Computed values

Q: What does DFT (PBE) give for TaNb3As2P2 (Cm)?
A: The mean atomic volume is 17 Å^3/atom.

Task: estimate the MACE-MPA-0 (machine-learned potential) result for cubic antiperovskite NPSr3.
Answer: mean atomic volume 26 Å^3/atom